Mo2Si3C5 in R3m by r2SCAN meta-GGA => a 3.108 Å, cell length c 40.44 Å, D_calc 4.951 g/cm^3, ⟨d_NN⟩ 1.924 Å, shortest C–neighbor distance in the first coordination shell 1.888 Å, maximum distance from C to its first-shell neighbors 2.118 Å